compound & space group & system & method & bulk modulus B [GPa] \\
\hline
Sc2PdPt & P4/mmm & - & PET-OMat-S (machine-learned potential) & 121 \\
W3Nb3Pt2 & Pmm2 & - & HSE & 268 \\
VPd4Si5 & P3m1 & - & MACE-MPA-0 (machine-learned potential) & 131 \\
La4Au3Li & Pmm2 & on the lattice of La4Au3Zn & GGA-PBEsol & 57 \\
VSi & P2_13 & - & GGA-PBEsol & 192 \\
FeHfF6 & R-3 & - & MACE-MPA-0 (machine-learned potential) & 33 \\
ScSiSe3 & P-31m & - & r2SCAN+D3(BJ) & 31 \\
Hf2ReRh & P4/mmm & - & r²SCAN & 208 \\